Simulation summary

Q: What does r2SCAN+U give for Co3HgNi8O32P8 in #1 (remark: the magnetic order is undecided)?
A: The maximum atomic magnetic moment μ_max is 2.61 μ_B, the spontaneous magnetization is 0.06 T and the energy advantage of parallel spin alignment over the best alternative arrangement is -5 meV per magnetic atom.

Q: What does r2SCAN+rVV10 give for the CO16P3Sb4 (001) surface in #8?
A: The surface energy σ is 0.19 J/m2.

Task: estimate the r2SCAN result for the As8B15InP8 (22-1) surface in #5 (remark: may be polar).
Answer: surface energy σ 1.36 J/m2

Q: What does r2SCAN+rVV10 give for the (001) surface of Na3BN2 in P21/c?
A: The surface energy σ is 0.65 J/m2.

Task: estimate the r2SCAN result for the C2GaZr4 (131) surface in #63.
Answer: surface energy σ 2.03 J/m2

Task: estimate the r2SCAN result for GaHTa2 in #194 (spin polarisation off).
Answer: theoretical band gap 0.00 eV

Task: estimate the r2SCAN+rVV10 result for Ba6In5N in #167 (remark: the magnetic order is undecided).
Answer: net spin moment 0.09 μB per atom

Q: What does r2SCANh give for As12Ge7Mg8P4Si in #1?
A: The theoretical Eg^SOC is 1.98 eV, the density ρ is 3.85 g/cm3 and the ΔE vs. competing phases is 15 meV atom⁻¹.

Task: estimate the r2SCAN result for Al4Ce in #139 (remark: the magnetic order is undecided).
Answer: maximum atomic magnetic moment μ_max 0.98 μ_B, spontaneous magnetization 0.12 T, magnitude of the spin polarization at the Fermi level 31 % and energy advantage of parallel spin alignment over the best alternative arrangement 0.0 meV per magnetic atom

Q: What does r2SCAN give for LiPd3Si2 in #44?
A: The shear modulus G is 49 GPa and the Young modulus is 130 GPa.

Q: What does r2SCAN give for the GeNi6Si (112) surface in #123 (spin polarisation off)?
A: The surface energy σ is 1.99 J/m2.

Task: estimate the r2SCAN+rVV10 result for BaNd2S4 in #122 (remark: 4f moments left out).
Answer: net spin moment 0.00 μB per atom

Task: estimate the r2SCAN result for B6Nb3Ta2 in #65.
Answer: net spin moment 0.00 μB per atom

Q: What does RPA, on RPBE's structures give for the CuRhSr2 (0001) surface in #160?
A: The E_ads^RPA(CO) is -0.30 eV.

Q: What does r2SCAN+rVV10 give for Co5Ni in P-62m?
A: The theoretical band gap is 0.00 eV.

Q: What does r2SCAN+rVV10 give for Hf3Te4 in #12?
A: The formation energy per atom is -0.87 eV atom⁻¹.